First-principles data

Q: What does RPBE + a wind-force scattering model give for the jump of one matrix aluminum atom into an adjacent vacant aluminum site in Cu₃Al (Pmmn) (3.63 Å jump with fractional vector -0.5, -0.5, -0.33, with the a axis shorter than b) (remark: the same calculation in r2SCAN missed its lab check)?
A: The electron-wind parameter K = ρZ_wind for I ∥ jump vector, counted negative when the wind drives the atom along the electron flow is -88 μΩ·cm.